When a defect pair of a Sn monovacancy and a F substitutional on O in rutile tin dioxide (charge -2, spin 1/2, about C1 symmetry, nucleus: Sn with 6 O at 2.06 to 2.08 Å, 3.57 Å from the atom with the most spin) is calculated with HSE (remark: the isotropic part lacks core polarization), the isotropic component of the tin-119 hyperfine tensor is 23.8 MHz and the axial hyperfine parameter b(¹¹⁹Sn) in A∥ = a + 2b is -0.86 MHz.